DFT (r2SCAN) run on Sc2MoO6 [P42/mnm], neutral point defect v_O, oxygen-rich environment finished: energy of formation = 4.07 eV
DFT (r2SCAN) run on K3Nd(PO4)2 [P21/m], neutral point defect v_O (remark: 4f moments left out) finished: change in net spin moment caused by a single vacancy = 0.00 μ_B
DFT (r2SCAN) run on Co16Si15Bi (110) [Fm-3m] finished: surface formation energy = 0.76 J m-2
r2SCAN+rVV10 run on Ge2TeSe [R-3m] finished: shear modulus = 49 GPa, Young's modulus = 114 GPa
r2SCAN with independent particles and r2SCANh's gap run on Cu4Al4(TeO4)(SO4)7 [Cm], gap: own, wavelength: 589, thickness: 500 finished: spread of the absorption onset energy E_onset between polarisations = 0.47 eV, abs. coeff. (589 nm) = 2.01 per μm, maximum theoretical power conversion efficiency (PCE) of a solar absorber layer 500 nm thick = 12.6 %, high-frequency dielectric constant ε_∞ in the independent-particle approximation = 2.82
DFT (r2SCAN) run on SrMg (110) [Pm-3m] finished: electron work function = 2.84 eV
r2SCAN+rVV10, without spin-orbit coupling, averaged at 300 K, over all directions run on CuIn2AsTe2 [I-4m2] finished: average effective mass of holes = 0.47 m0
DFT (LDA) run on Nb5C2 [C2/c], (001) surface finished: electron work function = 3.79 eV
DFT (r2SCAN) run on half-Heusler HfRuSb finished: shear modulus = 52 GPa, Young's modulus = 141 GPa
G₀W₀@r2SCAN, before the exciton run on rhombohedral perovskite LaGaO3 finished: one-shot GW bandgap before subtracting the exciton binding energy = 5.95 eV
DFT (r2SCAN) run on Sc2AlSi [Amm2] finished: elongation of the equilibrium morphology = 1.06, ECS flatness = 1.165, fraction of the Wulff shape covered by the predominant {hkl} family = 58 %, ⟨γ⟩_Wulff = 1.28 J m-2, formation energy of a 5 nm nanoparticle = -0.445 eV per atom, equilibrium crystal shape (ECS) sphericity Ψ = 0.89
r2SCAN+D4 run on PSe [Pbcn] finished: volume per atom = 24.1 Å³/atom